At the LDA level, AlB5N4Sb2 (space group Cm) (remark: doubtful) shows a DOS within ~0.4 eV of E<sub>F</sub> of 0.082 states/eV per atom.

According to PBEsol, PtCo (space group P6<sub>3</sub>/mmc) (magnetic ordering: ferromagnetic) has a DOS within ~0.4 eV of E<sub>F</sub> of 1.068 states/eV per atom, an electron spin polarization in an energy window around E<sub>F</sub> of -64.42 % and a maximum atom-resolved spin moment of 1.962 μB. Measurements on PtCo (CuAuI type, P4/mmm) find an ordered moment of 1.6 μB (for Co, atomically ordered).

According to PBEsol, TiCrCN (space group Cm) (under 1.5 GPa pressure) has a DOS within ~0.4 eV of E<sub>F</sub> of 0.403 states/eV per atom and a maximum atom-resolved spin moment of 1.703 μB.

According to r2SCAN, NbZr<sub>3</sub>Hf<sub>2</sub>N<sub>6</sub> (space group P3m1) (shear strain of +1.2% between the [1-100] and [0001] directions) has a DOS within ~0.4 eV of E<sub>F</sub> of 0.269 states/eV per atom.

According to PBEsol, VHf<sub>2</sub>N<sub>3</sub> (space group P2/m) ((001) biaxial strain, ε = +1.2%) has a DOS within ~0.4 eV of E<sub>F</sub> of 0.431 states/eV per atom, an electron spin polarization in an energy window around E<sub>F</sub> of 20.69 %, a maximum atom-resolved spin moment of 1.313 μB, a strain energy per atom of 4.044 meV per atom and an average in-plane normal stress (+ tensile, − compressive) of 5.407 GPa.

According to PBE+D3(BJ), ReMoS<sub>2</sub>Se<sub>2</sub> (space group Cm) (under uniaxial strain of -2.4% in the [010] direction) (remark: doubtful: the cells may differ in a second way, such as a distortion that only some of them made, so their differences needn't come from the stated change) has a DOS within ~0.4 eV of E<sub>F</sub> of 0.400 states/eV per atom, a strain energy per atom of 7.249 meV per atom and a uniaxial stress σ (positive in tension) of -4.298 GPa.

According to rev-vdW-DF2, Ge<sub>2</sub>Si<sub>5</sub>C<sub>5</sub> (space group P3m1) (under 0.5 GPa pressure) has a DOS within ~0.4 eV of E<sub>F</sub> of 0.212 states/eV per atom.

At the PBEsol level, Sn<sub>3</sub>Si<sub>3</sub>C<sub>2</sub>Ge<sub>4</sub> (space group Pmm2) (+2% equibiaxial strain in (100), other strain components zero) shows a DOS within ~0.4 eV of E<sub>F</sub> of 0.177 states/eV per atom, a strain energy per atom of 8.684 meV per atom and an average in-plane normal stress (+ tensile, − compressive) of 3.508 GPa.

At the PBE+D3(BJ) level, AlB<sub>7</sub>N<sub>6</sub>As<sub>2</sub> (space group Pm) (in the unit cell of AlB<sub>7</sub>N<sub>6</sub>P<sub>2</sub>) shows a DOS within ~0.4 eV of E<sub>F</sub> of 0.118 states/eV per atom.

At the LDA level, the rhenium molybdenum sulfide ReMo₃S₈ (space group P6̄m2) shows a DOS within ~0.4 eV of E<sub>F</sub> of 0.254 states/eV per atom.

According to MS2, Fe<sub>6</sub>LuGe<sub>3</sub>Si<sub>3</sub> (space group P-6m2) (+2.4% [0001] uniaxial strain, lateral dimensions fixed) has a DOS within ~0.4 eV of E<sub>F</sub> of 0.501 states/eV per atom, an electron spin polarization in an energy window around E<sub>F</sub> of -26.07 % and a maximum atom-resolved spin moment of 1.501 μB.

According to rev-vdW-DF2, Mo<sub>3</sub>WS<sub>8</sub> (space group Pm) has a DOS within ~0.4 eV of E<sub>F</sub> of 0.318 states/eV per atom.

According to RPBE, Ta5MoC6 (space group Cmmm) has a DOS within ~0.4 eV of E<sub>F</sub> of 0.370 states/eV per atom.

According to PBE, T-CuLa<sub>2</sub>O<sub>4</sub> (space group I4/mmm) has a DOS within ~0.4 eV of E<sub>F</sub> of 0.160 states/eV per atom.

According to r2SCAN, MnNd<sub>2</sub>O<sub>4</sub> (space group Fmmm) (in the unit cell of Nd<sub>2</sub>CoO<sub>4</sub>) has a DOS within ~0.4 eV of E<sub>F</sub> of 0.448 states/eV per atom.

According to PBEsol, Co<sub>2</sub>NiB (space group Pnma) (+2.25% equibiaxial strain in (001), other strain components zero) has a DOS within ~0.4 eV of E<sub>F</sub> of 1.046 states/eV per atom, an electron spin polarization in an energy window around E<sub>F</sub> of -54.75 %, a maximum atom-resolved spin moment of 1.192 μB, a strain energy per atom of 15.52 meV per atom and an average in-plane normal stress (+ tensile, − compressive) of 11.60 GPa.

According to PBE+D3(BJ), W<sub>3</sub>NbSe<sub>8</sub> (space group Pmm2) (under uniaxial strain of +3.6% in the [100] direction) has a DOS within ~0.4 eV of E<sub>F</sub> of 0.260 states/eV per atom, a strain energy per atom of 12.81 meV per atom and a uniaxial stress σ (positive in tension) of 5.525 GPa.

At the SCAN level, Ni<sub>3</sub>CoTi<sub>4</sub>Si<sub>4</sub> (space group Pm) ((001) biaxial strain, ε = +2%) shows a DOS within ~0.4 eV of E<sub>F</sub> of 0.601 states/eV per atom.

According to r2SCAN+D3(BJ)-ATM, Mo<sub>3</sub>P (space group I-42m) has a DOS within ~0.4 eV of E<sub>F</sub> of 0.647 states/eV per atom.

At the PBEsol level, MgCo3Ni3Sn6 (space group Cmm2) (+0.8% biaxial strain in the (001) plane) shows a DOS within ~0.4 eV of E<sub>F</sub> of 0.603 states/eV per atom, an electron spin polarization in an energy window around E<sub>F</sub> of -7.21 %, a maximum atom-resolved spin moment of 0.475 μB, a strain energy per atom of 1.467 meV per atom and an average in-plane normal stress (+ tensile, − compressive) of 1.954 GPa.

According to PBE, Al<sub>11</sub>W<sub>2</sub>Ti<sub>3</sub> (space group P4mm) (under uniaxial strain of -2.4% in the [110] direction) has a DOS within ~0.4 eV of E<sub>F</sub> of 0.384 states/eV per atom.

According to PBE, Ag2Se (space group Cmce) (remark: doubtful: it relaxed to a cell whose proportions differ from the given one's by over 8%) has a DOS within ~0.4 eV of E<sub>F</sub> of 0.097 states/eV per atom, a G<sub>Hill</sub> of 8.05 GPa, a VRH Young's modulus of 23.05 GPa, an E − E(Cmcm) of 31.56 meV per atom, a VRH Poisson's ratio of 0.432 and a longitudinal sound velocity v<sub>l</sub> (polycrystalline) of 2.969 km s⁻¹.

According to AM05, Co3NiSi8 (space group Pm-3m) (at 16 GPa) has a DOS within ~0.4 eV of E<sub>F</sub> of 0.269 states/eV per atom.

According to revTPSS, PbSi<sub>5</sub>C<sub>3</sub>Ge<sub>3</sub> (space group P3m1) has a DOS within ~0.4 eV of E<sub>F</sub> of 0.130 states/eV per atom.